CaSiF6 in R-3; HSE06+BSE; binding energy of the lowest zero-momentum exciton: 2.204 eV; reflectivity at 589 nm: 2.921 %; real part of the complex refractive index at 589 nm: 1.412; real part of the complex refractive index at 193 nm: 1.577; optical extinction coefficient at a wavelength of 193 nm: 0.000
Ag2HgPbS2Te2 in #5, -2% uniaxial deformation along [010]; DFT-PBEsol; average volume per atom: 28.7 Å³/atom
SnS2 in Fd-3m, at 3 GPa; DFT-PBEsol; calculated smallest valence-to-conduction band gap at the same k-point: 1.058 eV; vs observed: SnS2 (CdI2 type, P-3m1) at ambient pressure: smallest direct gap 2.88 eV (single crystal, forbidden direct transitions, optical absorption)
Ta-W-Nb compound Ta2W3Nb2 in #166; DFT-r2SCAN; B0: 240 GPa
Sc-Ta-Ga compound ScTa2Ga4 in #139; v2-sregTM; density of states within about 0.2 eV of the Fermi energy: 0.379 states/eV per atom
InB5P3Sb3 in #156; r2SCAN-L; ΔHf: 0.08 eV per atom
VCo6Ge (vanadium cobalt germanide) in #123, -0.5% isotropic strain within the (001) plane; PBEsol+DMFT; largest screened d-shell local moment in the paramagnetic phase: 0.830 μ_B; max. d-shell μ_inst: 1.846 μ_B; quasiparticle mass renormalization: 1.774
C2H8FN4O4P in #9, at 1.5 GPa; HSE06+D3(BJ); calculated smallest valence-to-conduction band gap at the same k-point: 6.637 eV
C6H8Cl6Cu2N4 in P-1, -2.4% biaxial strain in the (001) plane, other dimensions held; r2SCAN+D3(BJ) (remark: not the ground state; doubtful); directional harmonic mean hole mass ⟨1/mh*⟩⁻¹: 1.438 m0
Au2CuSn in Fm-3m; DFT (LDA); density of states within about 0.2 eV of the Fermi energy: 0.269 states/eV per atom; ⟨vF⟩: 8.874 10⁵ m/s
Cd3HgSe4 (cadmium mercury selenide) in #25; DFT-HSE06; ΔHf: -0.64 eV per atom
Ag2CdGeTe3S in #8, ordering with Cm symmetry, 67% of pairs unlike; TPSSh (remark: doubtful: it includes the strain energy of another functional's geometry); E − E(P1 order, 67% unlike pairs): 7.283 meV atom⁻¹